With r2SCAN, we obtain for Ag2ScInS4 (I-4) (+1.2% shear strain between [001] and [100]) a static dielectric constant ε0 of 9.

With MACE-MPA-0 (machine-learned potential), we obtain for ordered AlP0.5Sb0.5 (Pmc21, orthorhombic) (-1.2% uniaxial strain parallel to [001]) a volume per atom of 25 Å³/atom.

Calculations on Ba2CuO3 (Immm, orthorhombic) ((001)-plane biaxial strain: -0.75%) with r2SCAN yield a lowest optical-branch frequency at the BZ center (negative for an imaginary mode) of 89.88 cm^-1.

Calculations on In4NP2As (R3m) (at 8 GPa) with r2SCAN yield a lowest optical-branch frequency at the BZ center (negative for an imaginary mode) of 28.09 cm^-1.

Calculations on GeHfTa (Fmmm, orthorhombic) with PBEsol yield a volume per atom of 17 Å³/atom.

Calculations on Ge3HfO8 (Cmmm, orthorhombic) with PBEsol yield a volume per atom of 10 Å³/atom.

Calculations on GeIrSiTi (Cmmm, orthorhombic) (constrained to the RuIrGeSi lattice) with LDA yield a computed band gap of 0.0 eV.

Calculations on ClF2K (R-3m, rhombohedral) with PBEsol yield an enthalpy of formation of -1.7 eV/atom.

With MACE-MPA-0 (machine-learned potential), we obtain for RbSiH2 (C2) an enthalpy of formation of -0.1 eV/atom.

With PBEsol, we obtain for TaV2SiC4 (P3m1) a lowest optical-branch frequency at the BZ center (negative for an imaginary mode) of 73.90 cm^-1.

With r2SCAN, we obtain for B2 MnRh (constrained to the RhGa lattice) (remark: without LO-TO splitting) a maximum zone-center phonon frequency (no LO-TO splitting) of 242 cm^-1.

Calculations on Cu2SnZr (Fm-3m, cubic) with PBEsol+SOC yield an enthalpy of formation of -0.2 eV/atom.